- unsupported 8-cation-layer (011) slab cleaved from ferroelectric o-Hf0.5Zr0.5O2 (Pca21), polar axis c, Hf and Zr in alternate planes, with 1 × (O added as a peroxide) on each face per 37 Å² cell, faces named by its polarization as cut: PBEsol on r2SCAN+rVV10 geometries (remark: not checked against measurements; the film left that phase as it relaxed, and what it became depends on the search) slab energy in excess of the bulk crystal and free O2 at 0 K, divided by the total area of both surfaces 1.272 J/m², relative energy ΔE taking the bulk m-phase (P21/c) and isolated O2 at 0 K as zero 427.3 meV per cation, ΔE_vac (P+ surface minus P− surface) 0.01 eV
- a free-standing (001) film of 5 cation layers cut from polar orthorhombic (Pca21) ZrO2, polar axis c, bare, faces named by its polarization as cut: HSE06 on r2SCAN+rVV10 geometries (remark: not checked against measurements; the film left that phase as it relaxed, and what it became depends on the search) surface excess energy per unit area relative to the parent crystal, averaged over both sides 1.378 J/m², excess energy over the monoclinic bulk crystal (space group P21/c) 521.9 meV per cation, ΔE_vac (P+ surface minus P− surface) -0.04 eV
- Pmn21-HfO2 (polar orthorhombic) as a freestanding (011) slab 5 cation layers thick, orientation indexed to a 3.4 × 5.1 × 3.8 Å cell, 1 HF taken up at each surface in every 43 Å² lateral cell, face naming from the as-cut polarization: r2SCAN+rVV10 (remark: not checked against measurements; the film left that phase as it relaxed, and what it became depends on the search) slab energy in excess of the bulk crystal and free HF at 0 K, divided by the total area of both surfaces 0.362 J/m², relative energy ΔE taking the bulk m-phase (P21/c) and isolated HF at 0 K as zero 208.2 meV per cation